DFT results

[r²SCAN] monoclinic Ba2MoO8RuSr2 in C2, #5, Y incorporated on the Sr sublattice (site 1 of 2), 1 in 6: total magnetization of the cell = 1 Bohr magnetons, max. atomic spin moment m_s = 0.481 Bohr magnetons
[PBEsol+U] monoclinic hafnium oxide, Cu incorporated on the Hf sublattice, 25% Cu: total magnetization of the cell = 1 Bohr magnetons, max. atomic spin moment m_s = 0.327 Bohr magnetons
[PBE] cubic Si7Sn in P-43m, #215, neutral missing Sn atom, 32-atom cell (remark: doubtful: the moment doesn't fit the electron count, so bands are partly filled on this k-mesh): total magnetization of the cell = 0.664 Bohr magnetons, max. atomic spin moment m_s = 0.040 Bohr magnetons
[PBE] NiGa2O4 in R3m, Fe substituting for Ni (4-fold site), 1 in 4: total magnetization of the cell = 2.094 Bohr magnetons, max. atomic spin moment m_s = 3.590 Bohr magnetons
[LDA] rhombohedral InO3Sc in R-3, #148, neutral missing In atom, 40-atom cell: total magnetization of the cell = 3 Bohr magnetons, max. atomic spin moment m_s = 0.550 Bohr magnetons
[PBEsol] trigonal C2SiTi in P3m1, #156, As incorporated on the C sublattice (site 6 of 6), 1 in 24 (remark: doubtful: the moment doesn't fit the electron count, so bands are partly filled on this k-mesh): total magnetization of the cell = 0.874 Bohr magnetons, max. atomic spin moment m_s = 0.083 Bohr magnetons
[LDA] orthorhombic As3In4P in Amm2, #38, Sn incorporated on the As sublattice (site 2 of 2), 8.33% Sn (remark: doubtful): total magnetization of the cell = 0.000 Bohr magnetons, max. atomic spin moment m_s = 0.000 Bohr magnetons
[PBEsol] monoclinic Ge3N8Si3 in Pm, #6, neutral missing Ge atom (site 1 of 3), 28-atom cell (remark: doubtful): total magnetization of the cell = 4 Bohr magnetons
[SCAN] tetragonal Mg2O3Zn in I4/mmm, #139, N incorporated on the O sublattice (next to 2 Mg and 4 Zn), under +0.75% of biaxial strain in the (001) plane, 6.67% N (remark: doubtful): total magnetization of the cell = 1 Bohr magnetons
[PBEsol] tetragonal Hf3O8Zr in P-42m, #111, neutral missing Hf atom (site 2 of 2), 24-atom cell: total magnetization of the cell = 4 Bohr magnetons, max. atomic spin moment m_s = 0.550 Bohr magnetons
[PBEsol] 2H-copper aluminum oxide, neutral antisite Cu on the Al sublattice, 32-atom cell (remark: doubtful: the moment doesn't fit the electron count, so bands are partly filled on this k-mesh): total magnetization of the cell = 1.534 Bohr magnetons, max. atomic spin moment m_s = 0.679 Bohr magnetons
[r²SCAN] Ca3CdO4 in Cmmm, P substituting for O (next to 5 Ca and 1 Cd), 1 in 16: total magnetization of the cell = 1 Bohr magnetons, max. atomic spin moment m_s = 0.345 Bohr magnetons